Computed values

Crystal & Symmetry & Theory & Result \\
\hline
LaCe2PbSn6 & Cmmm & r²SCAN & tin 5s density of states at the Fermi energy per eV per tin atom 0.047; tin 5p density of states at the Fermi energy per eV per tin atom 0.34 \\
orthorhombic MnFe(PO4)2 & Pmn21 & r2SCAN+U & K/μ 1.15; v_l 5.62 km s⁻¹; shear-wave speed c_s 3.57 km s⁻¹; mean sound velocity v_m 3.93 km s⁻¹; Debye temperature θ_D 517 K; amorphous limit of the lattice thermal conductivity 1.4 W/m-K \\
monoclinic MgTa2Co3Sb3 & Cc & r²SCAN & 5p orbital population per Sb atom (occupied states) 3.8; antimony 5p band centre (filled states only, valence band top at zero) -3.76 eV \\
Rb3TlPa2Se6 & C2/m & r2SCAN+rVV10 shifted to the HSE06 gap & refractive index (589 nm, 30° from c) 2.21; refractive index n along [010] at λ = 589 nm 2.40; refractive index at 589 nm for light polarized at 45° to a 2.50 \\
monoclinic CuZn3W4O16 & P2 & HSE & theoretical band gap E_g 3.1 eV \\
monoclinic KMgInP2 & C2/m & r2SCAN+rVV10 shifted to the HSE06 gap & long-wavelength index of refraction 2.61; high-frequency dielectric constant 6.79; index of refraction n for 589 nm light 3.01; double refraction at long wavelengths 0.224; birefringence at 589 nm 0.436; E_onset (direct absorption, α = 1/μm) 1.87 eV \\
tetragonal FeCoAlGe & P4mm & r²SCAN & volume magnetization μ_0M 0.095 T; electron spin polarisation at ε_F 26 % \\
Na8CeSi6O18 & R-3m & r²SCAN & bulk modulus B 93 GPa \\
trigonal K3Mo(PO4)2 & P-3m1 & r2SCAN+U & Weiss temperature -75 K \\
monoclinic FrHBrCl & Pm & r2SCAN+rVV10 & E_form -1.3 eV per atom \\
Zr2SnSiTe2 & P-4m2 & r²SCAN & theoretical E_gap with SO coupling 0.00 eV \\
monoclinic YO(OH) (yttrium oxyhydroxide) & P21/m & r²SCAN & K/μ 1.92; v_l 6.55 km s⁻¹; shear-wave speed c_s 3.63 km s⁻¹; mean sound velocity v_m 4.04 km s⁻¹; Debye temperature θ_D 541 K; amorphous limit of the lattice thermal conductivity 1.5 W/m-K \\